First-principles data

r2SCAN meta-GGA predicts that the (110) surface of ZrRhCuIn [F-43m] (4.5 Å film) has a surface energy γ of 1.54 J m⁻².

DFT-LDA predicts that the (010) facet of Cu1 In1 S2 [Pna21] (film thickness 15.5 Å) (remark: doubtful: it includes the strain energy of another functional's geometry) has a surface energy γ of 0.57 J m⁻².

DFT (PBEsol) predicts that the (100) facet of Ba2 Cd2 Cu2 S5 [C2/m] (film thickness 6.6 Å) has a surface energy γ of 0.52 J m⁻².

r2SCAN meta-GGA gives the (10-10) facet of MAX-phase Hf2AlC (film thickness 5.6 Å) a surface energy γ of 2.40 J m⁻².

r2SCAN meta-GGA gives the (001) facet of N3 Y1 Zr2 [I4/mmm] (film thickness 7.0 Å) a surface energy γ of 1.76 J m⁻².

r2SCAN meta-GGA predicts that the (11-20) facet of Co1 Ni2 Pt1 Si5 [P3m1] (film thickness 5.6 Å) has a surface energy γ of 1.64 J m⁻².

HISS gives the (010) surface of Pb3CdSeTe3 [Cm] (6.6 Å film) (remark: doubtful: it includes the strain energy of another functional's geometry) a surface energy γ of 0.40 J m⁻².

SCAN+rVV10 predicts that the (100) surface of Cd3Zn2Se2Te3 [Imm2] (8.7 Å film) (remark: doubtful: it includes the strain energy of another functional's geometry) has a surface energy γ of 0.35 J m⁻².

PET-OMAD-S (machine-learned potential) gives the (100) surface of Hf2Te [C2/m] (7.5 Å film) a surface energy γ of 0.86 J m⁻².

DFT-LDA gives the (11-20) facet of Ca1 Cu2 Si1 [R-3m] (film thickness 6.1 Å) (remark: doubtful: it includes the strain energy of another functional's geometry) a surface energy γ of 1.40 J m⁻².

r2SCAN+SOC gives the (100) surface of CaRh2Ge2 [P4/nmm] (8.4 Å film) (remark: doubtful: it includes the strain energy of another functional's geometry) a surface energy γ of 1.22 J m⁻².

r2SCAN meta-GGA predicts that the (110) facet of Ge3 Se4 [C2/m] (film thickness 7.1 Å) has a surface energy γ of 0.16 J m⁻².